Calculated properties

When NaTbS2 (#166) (for T = 300 K) is calculated with r2SCAN, the median v_g (heat carriers, lowest-κ direction) is 2.0 km/s and the median heat-carrier lifetime in the least thermally conductive direction is 33 ps.

We ran r2SCAN+SOC on positive charge carriers (holes) in Bi2O2S (#164) and found that its max. power factor/τ (T = 300 K) is 28 ×10¹⁰ W/(m K² s), its max. power factor/τ (T = 600 K) is 63 ×10¹⁰ W/(m K² s) and its max. power factor/τ (T = 900 K) is 84 ×10¹⁰ W/(m K² s).

We ran r2SCAN on cubanite (CuFe2S3) (#62) and found that its single-axis rms displacement u_rms (Cu, 298 K) is 0.120 Å, its single-axis rms displacement u_rms (Fe, 298 K) is 0.101 Å and its single-axis rms displacement u_rms (S, 298 K) is 0.101 Å.

When BaCu2Se2 (#139) is calculated with r2SCAN, the r.m.s. amplitude of thermal vibration of Ba along the c-axis at T = 298 K is 0.153 Å, the u_rms,⊥c(Ba, 298 K) is 0.108 Å, the r.m.s. amplitude of thermal vibration of Cu along the c-axis at T = 298 K is 0.140 Å, the u_rms,⊥c(Cu, 298 K) is 0.170 Å, the r.m.s. amplitude of thermal vibration of Se along the c-axis at T = 298 K is 0.114 Å and the u_rms,⊥c(Se, 298 K) is 0.110 Å.

We ran r2SCAN+rVV10 on plumboselite (Pb3O2(SeO3)) (#36) (remark: without LO-TO splitting) and found that its highest Γ-point phonon frequency is 789 1/cm.

We ran r2SCAN+rVV10 and r2SCAN on Li(NH3)B3H8 (#9) and found that its position of the strongest Raman peak is 2506 1/cm, its area fraction of the most intense Raman line in per cent is 20, its Raman efficiency (strongest line) is 130 ×10⁻⁹ per cm per sr, its total Raman scattering efficiency is 670 ×10⁻⁹ per cm per sr and its average electronic contribution to the dielectric constant is 2.37.

We ran HSE06+SOC on positive charge carriers (holes) in ordered ZnSe0.2S0.8 (#119) and found that its max. power factor/τ (T = 300 K) is 9.3 ×10¹⁰ W/(m K² s), its max. power factor/τ (T = 600 K) is 30 ×10¹⁰ W/(m K² s) and its max. power factor/τ (T = 900 K) is 52 ×10¹⁰ W/(m K² s).

When Zn2CoO4 (#91) is calculated with r2SCAN+U, the mean onsite force constant of the zinc atoms is 162 N/m, the mean onsite force constant of the cobalt atoms is 498 N/m and the mean onsite force constant of the oxygen atoms is 221 N/m.

When AgCuIn2S4 (#121) is calculated with HSE06+SOC, the ratio of a-axis electrical conductivity to relaxation time at 600 K without doping is 0.00013 ×10¹⁸ per Ω m s, the ratio of a-axis electrical conductivity to relaxation time at 900 K without doping is 0.0083 ×10¹⁸ per Ω m s, the σ_c/τ (undoped, 600 K) is 0.00012 ×10¹⁸ per Ω m s and the σ_c/τ (undoped, 900 K) is 0.0079 ×10¹⁸ per Ω m s.

When Ba2TeS (R-3m) (at 300 K) is calculated with r2SCAN+rVV10, the cutoff frequency for 50% of the phonon heat transport is 45 1/cm and the cutoff frequency for 90% of the phonon heat transport is 86 1/cm.

We ran HSE06+SOC on n-type carriers in KAg2SbS4 (#121) and found that its max. power factor/τ (T = 300 K) is 2.1 ×10¹⁰ W/(m K² s), its max. power factor/τ (T = 600 K) is 5.5 ×10¹⁰ W/(m K² s) and its max. power factor/τ (T = 900 K) is 9.2 ×10¹⁰ W/(m K² s).

We ran HSE06+SOC on holes in In7AlAs8 (F-43m) and found that its thermoelectric power (TEP) at 600 K with doping of 1e+18 per cubic centimetre is 560 μV/K, its thermoelectric power (TEP) at 600 K with doping of 1e+19 per cubic centimetre is 367 μV/K, its thermoelectric power (TEP) at 600 K with doping of 1e+20 per cubic centimetre is 187 μV/K and its thermoelectric power (TEP) at 600 K with doping of 1e+21 per cubic centimetre is 73 μV/K.

When PdF4 (#43) is calculated with r2SCAN, the elastic stiffness constant C11 is 74.6 GPa, the elastic stiffness constant C12 is 51.1 GPa, the elastic stiffness constant C13 is 22.1 GPa, the elastic stiffness constant C22 is 96.0 GPa, the elastic stiffness constant C23 is 32.4 GPa and the elastic stiffness constant C33 is 35.4 GPa.

We ran r2SCAN on CuGa2AsS2 (#119) (remark: signs depend on the cell's orientation) and found that its piezoelectric constant e15 is 0.00 C/m2 and its piezoelectric constant e31 is -0.08 C/m2.

When TaMoN (#129) is calculated with r2SCAN+SOC (remark: The undoped crystal's own electrons and holes change the coefficient by 10 μV/K or more up to 10²¹ per cm³ at 300 K, up to 10²¹ at 600 K and up to 10²¹ at 900 K, and the second set's often at heavier doping and lower temperature too. Those values hang on the overlap, and on giving electrons and holes the same relaxation time. r2SCAN can close a real gap. HSE06 gives these bands no gap), the undoped Seebeck coefficient at room temperature in the density-of-states scattering model is 8 μV/K, the undoped Seebeck coefficient at 600 K in the density-of-states scattering model is 16 μV/K and the undoped Seebeck coefficient at 900 K in the density-of-states scattering model is 19 μV/K.

When BaCr(PO4)2 (#12) (for T = 300 K) is calculated with r2SCAN+U, the phonon frequency at 50% of cumulative κ_lat (grain size 100 nm) is 114 1/cm and the phonon frequency at 90% of cumulative κ_lat (grain size 100 nm) is 387 1/cm.